formula; case; functional; remark; result
reaction of Ti(OH)3-NHTi(OH)3 (a model cluster for the oxidized titanium nitride surface) with H2O2 in water that breaks the Ti–N bond without O–O cleavage; 3 added explicit waters, c(etchant) = 1 mol/L, via initial addition of the new group to the metal; ωB97M-V/C-PCM//B3LYP-D4; "this method missed its lab check; includes the metal's uptake of water; the metal may hold too few waters; forms with a further bridge, which can be much lower, were left out"; "Gibbs energy of the reactant complex relative to the separated reactants (25 °C) -23.0 kJ/mol; Gibbs energy of the first transition state relative to the separated reactants (Ti-O forms, 25 °C) -26.1 kJ/mol; Gibbs energy of the first intermediate relative to the separated reactants (with the bond whole and a new group other than water on the metal, 25 °C) -38.4 kJ/mol; Gibbs energy of the second transition state relative to the separated reactants (H transfer, 25 °C) -27.0 kJ/mol; Gibbs energy of the second intermediate relative to the separated reactants (with the bond whole and a new group other than water on the metal, 25 °C) -58.0 kJ/mol; Gibbs energy of the third transition state relative to the separated reactants (H transfer, 25 °C) -51.6 kJ/mol"
free-standing (111) slab of nonpolar orthorhombic (Pbcn) HfO2 with 5 cation layers; 2 O replaced with 2 NH per face per 48 Å² surface unit cell, indices based on a 4.9 × 5.7 × 5.2 Å unit cell; LDA on r²SCAN+rVV10 geometries; "not checked against measurements; the bare film is only metastable; it may have no barrier to the lower form; only metastable"; energy change from the bare film (per O replaced by NH, taking up NH3 and giving off H2O, negative if favorable) 0.932 eV
reaction Al(CH3)2Cl* → Al(CH3)Cl* + CH3* on Al/Ni-terminated NiAl(110) precovered with 8.5 CO per nm²; slab area 0.94 × 10⁻¹⁴ cm² per cell; harmonic transition-state theory on r²SCAN+rVV10//rev-vdW-DF2; "the same calculation in rev-vdW-DF2 missed its lab check on clean surfaces' barriers; the barrier may be too high, as the path starts above the reactants' lowest state; may be too fast, as any rise to the separated fragments isn't counted"; "log10 of the forward rate constant in s⁻¹ (200 °C) 3.9; log10 of the forward rate constant in s⁻¹ (300 °C) 5.4; log10 of the forward rate constant in s⁻¹ (400 °C) 6.4"
sapphire (alumina); Pt substitutional on Al (Pt_Al), charge -2, spin 1/2, about C1 symmetry, nucleus: O with 3 Al at 1.79 to 1.88 Å and 1 Pt at 2.12 Å, 2.12 Å from the atom with the most spin; HSE; this charge is never the stable one; "principal ¹⁷O hyperfine value (smallest in size) -39.0 MHz; principal ¹⁷O hyperfine value (middle in size) -39.1 MHz; principal ¹⁷O hyperfine value (largest in size) -83.4 MHz; core-polarization part of the isotropic ¹⁷O hyperfine coupling 11.3 MHz"
amorphous Ni50Zr50 with one Zr atom replaced by Y; averaged over sites; PBEsol on r²SCAN geometries; "not checked against measurements; a learned potential made the glass; only 2 sites gave a value"; substitution energy (against bulk Y and bulk Zr) 0.40 eV
clean Ge(001)-(2×1) surface; "reaction SnCl2(g) → SnCl2* (addition to dangling bonds; the Sn atom bridges the two sites) at neighbouring atoms of two dimers in one row (bare Ge and bare Ge), slab model with a 2.56 nm² lateral cell"; rev-vdW-DF2//r²SCAN+rVV10; "r2SCAN+rVV10 missed its lab check on barriers; a barrierless path may exist; a lower path may exist; the saddle may be that of another motion"; "activation barrier (from the adsorbed state) 0.49 eV; transition-state energy (relative to the separated reactants) -1.32 eV"
unmodified nickel (111); ordered monolayer of the phosphonic acid C11H25O3P (R-PO(OH)2 → RPO3H* + ½ H2, R = undecyl); rev-vdW-DF2; "not checked against measurements; a small difference, which magnifies errors"; "reaction energy per added molecule (on going from 3.21 to 3.85 per nm², negative if favourable) -1.9 eV; reaction energy per added molecule (on going from 3.85 to 4.81 per nm², negative if favourable) -2.9 eV"
HCHO* → CH2* + O* on Mo(110) precovered with 6.2 I/nm²; slab area 1.12 × 10⁻¹⁴ cm² per cell; optB88-vdW//rev-vdW-DF2; not checked against measurements; reaction energy (each species adsorbed separately) -1.73 eV